Crystal & Space group & System & Functional & Remark & Result & experimental value \\
\hline
Ag1 Pd2 Sc3 & P4/mmm & - & HSE06 & - & average volume per atom 18.7 Å^3/atom & - \\
Al2 Mg1 O4 & Cmcm & under uniaxial strain of +1% in the [001] direction, other dimensions fixed & GW (G₀W₀@r2SCAN) & - & computed direct band gap 8.149 eV & - \\
Zn$_2$SiO$_4$-II & - & - & r2SCAN & without LO-TO splitting & highest Γ-point phonon frequency 926 cm-1 & - \\
SrZnSi2N4 & I-4 & - & WC & - & average volume per atom 11.8 Å^3/atom & - \\
ordered Sn$_{0.5}$Si$_{0.5}$S$_2$ & I-4 & - & HSE06 & - & computed direct band gap 3.481 eV & - \\
Mg2 O7 V2 & C2/m & - & HSE06+BSE & - & ground-state direct-exciton binding energy 1.615 eV; E$_X$ (lowest bright state) 2.874 eV & - \\
As1 Pd1 Ru1 & F-43m & - & LDA (VWN) & - & mean density of states in a window of roughly ±0.2 eV centred on E$_F$ 0.470 states/eV per atom; average band velocity magnitude at E$_F$ 6.138 10⁵ m/s & - \\
RbZnP & P63/mmc & - & PBEsol & - & computed E$_{gap}$ 0.74 eV & - \\
ordered Sn$_{0.125}$Si$_{0.875}$ & R3m & (0001) in-plane biaxial strain of -3% & r2SCAN & - & cell length a 3.825 Å; unit cell dimension c 39.35 Å; density 3.151 g/cc; mean nearest-neighbor separation 2.358 Å; min. Sn–1NN distance 2.481 Å; maximum first-shell Sn–neighbour separation r$_{max}$ 2.585 Å & - \\
Ta1 Zn3 & P4/mmm & - & HSE06 & - & formation enthalpy -0.02 eV per atom & - \\
ordered Mg$_{0.4}$Cd$_{0.6}$S & Imm2 & (100) in-plane biaxial strain of -1% & PBEsol & - & static dielectric constant κ 8.2 & - \\
Sb2 Sc1 Ti2 Zr1 & I4mm & - & LDA (VWN) & - & mean density of states in a window of roughly ±0.2 eV centred on E$_F$ 0.877 states/eV per atom & - \\
Bi1 La1 O2 Te1 & I4mm & - & PBEsol & without LO-TO splitting & highest Γ-point phonon frequency 410 cm-1 & - \\
MgYAuGa & F-43m & +2% uniaxial strain along [110] & r2SCAN+SOC & - & strain energy 2.143 meV/atom; applied uniaxial stress (σ > 0 for tension) 1.670 GPa & - \\
Cu2 Mg1 Sr1 Zn2 & P-3m1 & - & LDA & - & mean density of states in a window of roughly ±0.2 eV centred on E$_F$ 0.432 states/eV per atom & - \\
Al1 Cl6 Ru1 & R-3m & uniaxial strain ∥ [0001]: -2% & r2SCAN+rVV10 & not the ground state & cell length a 11.95 Å; unit cell dimension c 5.792 Å; density 2.368 g/cc; mean nearest-neighbor separation 2.326 Å; min. Cl–1NN distance 2.322 Å; maximum first-shell Cl–neighbour separation r$_{max}$ 2.354 Å & - \\
Ag1 Co1 Ga1 Zn1 & F-43m & - & HSE03 & - & average volume per atom 14.8 Å^3/atom & - \\
ordered Mg$_{0.5}$Zn$_{0.5}$O & P3m1 & uniaxial strain ∥ [0001]: +4.5% & M06-2X & - & computed E$_{gap}$ 6.65 eV & Mg0.5Zn0.5O (alloy): band gap 4.5 eV (film) \\
Hg3Sn2Se4Te & R3m & - & vdW-DF3-opt2 & doubtful: it includes the strain energy of another functional's geometry & formation enthalpy -0.23 eV per atom & - \\
O2 Si1 & C222$_1$ & 4 GPa & HSE06+BSE & - & ground-state direct-exciton binding energy 1.171 eV; n at 589 nm including e–h interaction 1.610 & O2 Si1 (quartz, P3121) at ambient pressure: refractive index 1.553 (at 589.3 nm, 293 K); O2 Si1 (α-quartz, P3121) at ambient pressure: exciton binding energy 0.6 eV (single crystal, approximate, absorption edge minus first exciton peak) \\
Ba3 Cu2 O5 S2 Sc2 & I4/mmm & - & HISS & - & average volume per atom 16.6 Å^3/atom & - \\
WNiB & Cmcm & - & optB88-vdW & - & formation enthalpy -0.25 eV per atom & - \\
Ag1 As4 Ba4 Li3 & Imm2 & - & PBEsol & - & average volume per atom 26.4 Å^3/atom & - \\
Be1 Pb2 S3 & Immm & - & optPBE-vdW & - & mean density of states in a window of roughly ±0.2 eV centred on E$_F$ 0.095 states/eV per atom & - \\